First-principles data

Ti2NbAl3 [No. 164] by DFT-PBEsol => unit-cell parameter a 4.504 Å, lattice parameter c 5.481 Å, volumetric mass density 4.649 g cm⁻³, mean nearest-neighbour distance 2.665 Å, shortest interatomic distance 2.627 Å